Hg3TaW2S6 in P-62m, no. 189 | r²SCAN+rVV10, with independent particles | film extinction coefficient at 193 nm: 2.05 | optical constant n of the film at a wavelength of 193 nm: 2.11 | thickness needed to block 193 nm light to OD 3: 51 nm
CrRe4N3 in P-6m2, no. 187 | revTPSS | formation energy per atom: -0.1 eV/atom
ZnGa6 in R-3, no. 148 | r²SCAN | net magnetic moment μ: 0.0 μB/atom
CaMgN in C2/m, no. 12 | r²SCAN | formation energy per atom: -0.8 eV/atom